Simulation summary

Formula & Symmetry & Method & Result \\
\hline
Cs₂HgF₄ & I4/mmm, no. 139 & r²SCAN+rVV10 & change of the mean refractive index with pressure 11.20 10⁻³ per GPa; largest stress-optic coefficient 9.27 per TPa; largest acousto-optic figure of merit for longitudinal sound 8.80 10⁻¹⁵ s³/kg; largest Brillouin figure n⁷p²/ρv 106.1 10⁻⁹ m² s/kg \\
sodium hydrogen selenide (NaHSe) & P2₁/m, no. 11 & DFT-r2SCAN & change of the mean refractive index with pressure 25.73 10⁻³ per GPa; largest stress-optic coefficient 86.65 per TPa; largest acousto-optic figure of merit for longitudinal sound 30.3 10⁻¹⁵ s³/kg; largest Brillouin figure n⁷p²/ρv 544.4 10⁻⁹ m² s/kg \\
LaBi2O4Cl & R-3m & DFT-r2SCAN & change of the mean refractive index with pressure 4.74 10⁻³ per GPa; largest stress-optic coefficient 12.87 per TPa; largest acousto-optic figure of merit for longitudinal sound 6.10 10⁻¹⁵ s³/kg \\
potassium sodium niobate (KNaNb₂O₆) & R3, no. 146 & r²SCAN+rVV10 & change of the mean refractive index with pressure 9.05 10⁻³ per GPa; largest acousto-optic figure of merit for longitudinal sound 25.63 10⁻¹⁵ s³/kg; largest Brillouin figure n⁷p²/ρv 1383.2 10⁻⁹ m² s/kg \\